Computed values

crystal	space group	functional	remark	result	lab value
rock-salt PbSe	Fm-3m	HSE	-	calculated E_g^dir 0.72 eV	smallest direct gap 0.29 eV (rocksalt, 300 K, direct)
tetragonal CeLa₂Te₂Br₅	I4/mmm, no. 139	r2SCAN+U	the magnetic order is undecided	maximum on-site magnetic moment 1.02 μ_B; volume magnetization μ_0M 0.04 T; energy change from FM to the most stable non-FM ordering 0.0 meV per magnetic atom	-
tetragonal AlRbSb₂	P4₂/ncm, no. 138	r2SCAN+rVV10	-	cell volume per atom 35.8 A^3/atom	-
rhombohedral lutetium oxide chloride	R-3m, no. 166	r2SCAN+D4	-	calculated E_g^dir 5.40 eV	-
hexagonal IrUGe	P-62m, no. 189	r²SCAN	the magnetic order is undecided	magnetic moment per atom 0.00 μ_B/atom	-
ZnMn4Fe2O7	C2/m	r2SCAN+U	-	magnetic moment per atom 0.00 μ_B/atom	-
monoclinic PdTc₂Na₃As₃	P2₁/m, no. 11	r²SCAN	-	crystal density 5.67 g/cm³; E_coh 3.60 eV/atom; density of states at the Fermi level 0.421 per eV per atom	-
CrPSe3	P21/m	r2SCAN+rVV10	-	crystal density 4.75 g/cm³; decomposition energy (negative if stable) 26 meV/atom; E_coh 3.53 eV/atom	-